{"compound": "stannous sulfide (SnS)", "space_group": "No. 62", "system": "(110) facet, film 5.6 angstroms in thickness", "method": "WC", "surface energy σ [J/m²]": 0.5}
{"compound": "gamma-titanium monoaluminide(101) surface", "space_group": "No. 123", "system": "film 9.2 angstroms in thickness", "method": "PET-MAD-S 1.6 (machine-learned potential)", "surface energy σ [J/m²]": 1.9}
{"compound": "Ti2CN(100) surface", "space_group": "No. 59", "system": "film 7.5 angstroms in thickness", "method": "GGA-PBEsol", "surface energy σ [J/m²]": 3.5}
{"compound": "δ-titanium(II) hydride(110) surface", "space_group": "No. 225", "system": "film 10.8 angstroms in thickness", "method": "BLYP", "remark": "doubtful: it includes the strain energy of another functional's geometry", "surface energy σ [J/m²]": 1.3}
{"compound": "zinc-blende AlP", "space_group": "F-43m", "system": "(110) surface, 15.5 Å film", "method": "MACE-MPA-0 (machine-learned potential)", "surface energy σ [J/m²]": 0.9}
{"compound": "CdPbS2(10-10) surface", "space_group": "No. 166", "system": "film 3.5 angstroms in thickness", "method": "PBE+D3(BJ)", "remark": "doubtful: it includes the strain energy of another functional's geometry", "surface energy σ [J/m²]": 0.7}
{"compound": "AuAlO2", "space_group": "R-3m", "system": "(11-20) surface, 8.7 Å film", "method": "GGA-PBEsol", "surface energy σ [J/m²]": 1.4}
{"compound": "ZnCrTe2(11-20) surface", "space_group": "No. 166", "system": "film 7.9 angstroms in thickness", "method": "LDA", "remark": "not the ground state; doubtful: it includes the strain energy of another functional's geometry", "surface energy σ [J/m²]": 0.7}
{"compound": "TiHfC(010) surface", "space_group": "No. 65", "system": "film 15.3 angstroms in thickness", "method": "PET-OMat-S (machine-learned potential)", "surface energy σ [J/m²]": 2.1}
{"compound": "Re2W5(110) surface", "space_group": "No. 12", "system": "film 8.6 angstroms in thickness", "method": "PET-OMat-S (machine-learned potential)", "surface energy σ [J/m²]": 3.2}
{"compound": "LiNbO3-type lithium metatantalate(11-20) surface", "system": "film 7.8 angstroms in thickness", "method": "PET-OMAD-S (machine-learned potential)", "surface energy σ [J/m²]": 1.5}
{"compound": "Ni2CoFe2(110) surface", "space_group": "No. 139", "system": "film 5.2 angstroms in thickness", "method": "EAM (force field)", "surface energy σ [J/m²]": 1.8}
{"compound": "MnP-type platinum monogermanide(100) surface", "space_group": "No. 62", "system": "film 11.7 angstroms in thickness", "method": "PET-OMat-S (machine-learned potential)", "surface energy σ [J/m²]": 1.1}
{"compound": "Fe3Co2", "space_group": "R-3m", "system": "(0001) surface, 12.3 Å film", "method": "GGA-PBE", "surface energy σ [J/m²]": 2.6}
{"compound": "B2 GaCo(110) surface", "space_group": "No. 221", "system": "film 10.2 angstroms in thickness", "method": "r2SCAN+rVV10", "remark": "doubtful: it includes the strain energy of another functional's geometry", "surface energy σ [J/m²]": 2.0}
{"compound": "InAu3(100) surface", "space_group": "No. 59", "system": "film 7.1 angstroms in thickness", "method": "GGA-PBE", "remark": "doubtful: it includes the strain energy of another functional's geometry", "surface energy σ [J/m²]": 0.7}
{"compound": "arsenopyrite-type RuSbTe(001) surface", "system": "film 12.1 angstroms in thickness", "method": "r²SCAN", "remark": "doubtful: it includes the strain energy of another functional's geometry", "surface energy σ [J/m²]": 1.0}
{"compound": "In4NPAs2(11-20) surface", "space_group": "No. 160", "system": "film 8.1 angstroms in thickness", "method": "r²SCAN", "remark": "doubtful: it includes the strain energy of another functional's geometry", "surface energy σ [J/m²]": 0.4}
{"compound": "Al2LiNaO4(010) surface", "space_group": "No. 12", "system": "film 4.3 angstroms in thickness", "method": "SevenNet-l3i5 (machine-learned potential)", "surface energy σ [J/m²]": 1.7}
{"compound": "PdAuSn2", "space_group": "P-3m1", "system": "(11-20) surface, 4.2 Å film", "method": "GGA-PBEsol", "surface energy σ [J/m²]": 0.8}
{"compound": "AlWN2(11-20) surface", "space_group": "No. 156", "system": "film 7.4 angstroms in thickness", "method": "rSCAN", "remark": "doubtful: it includes the strain energy of another functional's geometry", "surface energy σ [J/m²]": 1.4}
{"compound": "Pb2Ga2ZrCa(010) surface", "space_group": "No. 38", "system": "film 8.7 angstroms in thickness", "method": "LDA", "remark": "doubtful: it includes the strain energy of another functional's geometry", "surface energy σ [J/m²]": 0.9}
{"compound": "Ni2LaP2(100) surface", "space_group": "No. 139", "system": "film 6.0 angstroms in thickness", "method": "r²SCAN", "remark": "doubtful: it includes the strain energy of another functional's geometry", "surface energy σ [J/m²]": 1.4}
{"compound": "Sn2GeSeTe2(11-20) surface", "space_group": "No. 156", "system": "film 4.3 angstroms in thickness", "method": "GGA-PBEsol", "surface energy σ [J/m²]": 0.3}
{"compound": "rock-salt zirconium(IV) carbide(001) surface", "space_group": "No. 225", "system": "film 7.0 angstroms in thickness", "method": "GGA-PBEsol", "surface energy σ [J/m²]": 1.8, "experimental value": "ZrC (Fm-3m): mean surface energy 0.9 J/m²"}
{"compound": "AlIn4P4Sb(100) surface", "space_group": "No. 82", "system": "film 4.7 angstroms in thickness", "method": "GGA-PBEsol", "surface energy σ [J/m²]": 0.9}
{"compound": "2H delafossite copper aluminum dioxide(11-20) surface", "system": "film 7.1 angstroms in thickness", "method": "SevenNet-l3i5 (machine-learned potential)", "surface energy σ [J/m²]": 1.3}
{"compound": "aluminium nitride (AlN)", "space_group": "No. 216", "system": "(110) facet, film 13.9 angstroms in thickness", "method": "GGA-PBE", "remark": "doubtful: it includes the strain energy of another functional's geometry", "surface energy σ [J/m²]": 2.3}
{"compound": "simple cubic germanium(001) surface", "space_group": "No. 221", "system": "film 8.1 angstroms in thickness", "method": "MACE-MPA-0 (machine-learned potential)", "surface energy σ [J/m²]": 0.4, "experimental value": "Ge (Fd-3m): surface energy 1.06 J/m² ({111} implied)"}
{"compound": "rock-salt lutetium monobismuthide(001) surface", "space_group": "No. 225", "system": "film 15.6 angstroms in thickness", "method": "revPBE+D3(BJ)", "remark": "doubtful: it includes the strain energy of another functional's geometry", "surface energy σ [J/m²]": 0.9}
{"compound": "rutile titanium(IV) oxide(001) surface", "space_group": "No. 136", "system": "film 5.9 angstroms in thickness", "method": "rigid-ion Morse (force field)", "remark": "doubtful", "surface energy σ [J/m²]": 1.7, "experimental value": "TiO2 (rutile, P42/mnm): mean surface energy 2.2 J/m² (anhydrous surface)"}
{"compound": "Zr2CSn MAX phase", "space_group": "P63/mmc", "system": "(11-20) surface, 6.7 Å film", "method": "GGA-PBEsol", "surface energy σ [J/m²]": 2.1}